Calculated properties

DyTi$_2$InGa$_3$ (No. 42) by DFT (PBEsol) (remark: doubtful: the cells may be in different spin or electronic states, so their differences needn't come from the stated change) → net magnetization 0.66 μ_B/atom